TaAl [Cmmm] | DFT (r2SCAN) | energy of formation -0.28 eV/atom; vs expt.: TaAl (phase not stated): formation enthalpy = -19.2 kcal/mol (298 K)
ScHf3 [Cmcm] | DFT (r2SCAN) | shear modulus 60 GPa | Young's modulus 149 GPa